Computed values

[r2SCAN+rVV10] hexagonal Hf₄In₂AlN₂ (P6₃/mmc, No. 194): net spin moment = 0.00 μB per atom
[DFT-r2SCAN] anticotunnite Mg₂Si: net spin moment = 0.00 μB per atom
[DFT-r2SCAN] GdNi3 (R-3m): net spin moment = 1.64 μB per atom; vs experimental value: saturation moment per atom = 1.64 μB (probably not fully saturated)
[DFT-r2SCAN] Ca4H5(NH)(NH2) (C2/m): net spin moment = 0.00 μB per atom
[rev-vdW-DF2] monoclinic MoRe₁₆OsAs₄₂ (Cm, No. 8): net spin moment = 0.00 μB per atom
[r2SCAN+U+rVV10] rhombohedral MnV₂F₁₂ (R3̄, No. 148) (remark: the magnetic order is undecided): net spin moment = 0.33 μB per atom
[DFT-r2SCAN] monoclinic Ni₆Ir₁₅Pt₄Ga₂ (C2/m, No. 12) (remark: the magnetic order is undecided): net spin moment = 0.16 μB per atom
[r2SCAN+rVV10] MgTeO3 (R-3): net spin moment = 0.00 μB per atom
[DFT-r2SCAN] cubic Ta₃RhGe₂C (Fd3̄m, No. 227): net spin moment = 0.00 μB per atom
[r2SCAN+rVV10] rhombohedral TaS (R3̄m, No. 166): net spin moment = 0.00 μB per atom
[r2SCAN+U] triclinic Ba₈Pd₈O₂₃ (P1̄, No. 2): net spin moment = 0.00 μB per atom
[r2SCAN+rVV10] orthorhombic NaNb₈In (Pmma, No. 51): net spin moment = 0.00 μB per atom
[r2SCAN+rVV10] tetragonal NaCrAs (P4/nmm, No. 129): net spin moment = 0.00 μB per atom
[r2SCANh] Cd7GaP16 (P1): net spin moment = 0.00 μB per atom
[DFT-r2SCAN] rhombohedral B₂Se₃ (R32, No. 155): net spin moment = 0.00 μB per atom
[DFT-r2SCAN] trigonal Hf₆Zr₁₀Al₄C₁₃S₇ (P3m1, No. 156): net spin moment = 0.00 μB per atom
[DFT-HSE06] monoclinic Cs₇Zn₁₂InSe₁₆ (Cm, No. 8): net spin moment = 0.00 μB per atom
[DFT-r2SCAN] MgSc2O4 (Cmcm): net spin moment = 0.00 μB per atom
[r2SCAN+rVV10] rhombohedral CaCN₂ (R3̄m, No. 166): net spin moment = 0.00 μB per atom
[DFT-r2SCAN] Sc2ZrNi2 (C2/m): net spin moment = 0.08 μB per atom
[r2SCAN+rVV10] orthorhombic Ra₃ZnTe₄ (Pnma, No. 62): net spin moment = 0.00 μB per atom
[DFT-r2SCAN] hexagonal TmNb₃MoS₈ (P6₃/mmc, No. 194) (remark: 4f moments left out): net spin moment = 0.00 μB per atom
[DFT-r2SCAN] orthorhombic LiPr₂Ni₂ (Immm, No. 71) (remark: 4f moments left out): net spin moment = 0.00 μB per atom
[DFT-r2SCAN] trigonal La₆Rh₅ (P3̄1m, No. 162): net spin moment = 0.00 μB per atom
[DFT-r2SCAN] orthorhombic RbY₁₂Ge₁₀Te₂ (Cmmm, No. 65): net spin moment = 0.00 μB per atom
[HSEsol] monoclinic In₁₇NbSb₆S₃₆ (Pm, No. 6): net spin moment = 0.00 μB per atom
[DFT-HSE06] Ag2GaAlO4 (Pc): net spin moment = 0.00 μB per atom
[r2SCAN+rVV10] rhombohedral CsNb₆Sb₆ (R3̄m, No. 166): net spin moment = 0.00 μB per atom
[HSEsol] tetragonal Y₂ThSiON₄ (I4/mcm, No. 140): net spin moment = 0.00 μB per atom
[PBE0] CsTlSrPbF6 (Cmcm): net spin moment = 0.00 μB per atom
[DFT-r2SCAN] palladosilicide (Pd₂Si): net spin moment = 0.00 μB per atom
[DFT-r2SCAN] orthorhombic Ca₂MgCu₂ (Immm, No. 71): net spin moment = 0.00 μB per atom